When Ca₄IrPt(001) surface in C2/c (7.8 Å thick film) is calculated with MS-PBEl, the work function is 2.9 eV. When a (001) thin film of Ti₅Ru₆As (thickness ≈ 13 Å, indices referred to the ordered cell) is calculated with HSE06, the work function is 4.7 eV. We ran BEEF-vdW on IrCo₃Ni(112̄0) surface in R3m (3.8 Å thick film) and found that its work function is 4.7 eV. We ran HSE06 on the (100) surface of SrAuZn3 in I4mm (6.4 Å film) and found that its work function is 3.3 eV. When a (100) thin film of Pd₂Au₃In₂ (thickness: approx. 9 Å, indexing: ordered cell, substitution: Cu for outermost Pd) is calculated with PBEsol (remark: doubtful), the work function is 4.7 eV. When V₃Cu(010) surface in Cmmm (9.7 Å thick film) is calculated with HISS, the work function is 4.3 eV. We ran r²SCAN+SOC on La₂PdIn₂(010) surface in C2/m (4.0 Å thick film) and found that its work function is 3.3 eV. When IrZn₈(100) surface in I4/mmm (16.3 Å thick film) is calculated with HSE06, the work function is 3.9 eV. We ran PBEsol on FePd₂Cu(100) surface in I4/mmm (5.8 Å thick film) and found that its work function is 4.8 eV. We ran r²SCAN+SOC on the (0001) surface of MgPd6Ga8 in R-3 (10.3 Å film) and found that its work function is 4.5 eV. When the (110) surface of VMo4Ir5 in P4/mmm (5.8 Å film) is calculated with HSE06, the work function is 4.7 eV. We ran r2SCAN on La₆PS₅(010) surface in C2/m (6.2 Å thick film) and found that its work function is 2.1 eV. When the (001) surface of Ca6Pt5Au in Immm (7.3 Å film) is calculated with HISS (remark: doubtful), the work function is 3.1 eV. When ordered GaP₀.₅Sb₀.₅(010) surface in C2/m (7.3 Å thick film) is calculated with PBEsol, the work function is 4.6 eV. When an isolated sheet of Hf₂TiTe₆ in R3̄ (number of layers: 1) is calculated with r²SCAN+D3(BJ) (remark: doubtful), the work function is 4.8 eV. When V₂WMo₂(0001) surface in R3̄m (17.7 Å thick film) is calculated with MS-B86bl, the work function is 3.8 eV. We ran vdW-DF-cx on La₅Ag₄(010) surface in C2/m (4.0 Å thick film) and found that its work function is 1.9 eV. When Mg₃Rh₂Zn₄(100) surface in C2/m (16.6 Å thick film) is calculated with r²SCAN+SOC, the work function is 3.8 eV. When VMoMnFeAl(112̄0) surface in R3m (8.1 Å thick film) is calculated with r2SCAN, the work function is 4.8 eV. When a (010) thin film of Ga₃PAs₂ (approximately 10 Å in thickness, {10-10}-oriented in the parent hexagonal frame, bismuth in place of the outermost arsenic) is calculated with PBEsol (remark: doubtful), the work function is 3.6 eV. When Ba₃In₂Ge₂(100) surface in Immm (11.2 Å thick film) is calculated with r²SCAN+SOC, the work function is 3.2 eV. We ran WC on the (11-20) surface of YPtP in P-6m2 (12.2 Å film) and found that its work function is 4.1 eV. When the (110) surface of TaAu5 in P4/mmm (4.1 Å film) is calculated with PBEsol, the work function is 5.0 eV. We ran HSE06 on SrAu₆Ge(101̄0) surface in R3̄m (9.9 Å thick film) and found that its work function is 4.2 eV. We ran HSEsol on CoNiCu₃Al₅(110) surface in P4mm (8.2 Å thick film) (remark: doubtful) and found that its work function is 4.8 eV. When In replacing W (In_W) in a sheet of WMoS₃Se (site fraction 1/6) is calculated with WC (remark: doubtful), the work function is 5.6 eV. When the (100) surface of TaB2 in I41/amd (4.8 Å film) is calculated with HISS, the work function is 5.4 eV. In experiments on TaB2 (P6/mmm), the work function is 4.09 eV (298 K). When Co₅Ge₃(101̄1) surface in P6₃/mcm (3.7 Å thick film) is calculated with HSE06, the work function is 4.5 eV. We ran HSE06 on the (10-10) surface of MgY4Zn2Al in R-3m (5.9 Å film) and found that its work function is 3.3 eV. When a (010) thin film of Ce₂Ru₂Al (approximately 10 Å thick, with La on the outermost Ce sites) is calculated with HSE06, the work function is 2.5 eV. When the (100) surface of CoGa2Al6 in Immm (8.2 Å film) is calculated with HSE06, the work function is 4.5 eV. We ran r2SCAN on a neutral S-site vacancy (V_S) (next to 1 Hf and 2 Zr) in a sheet of ordered Hf₀.₅Zr₀.₅S₂ (24-atom supercell) and found that its work function is 4.9 eV.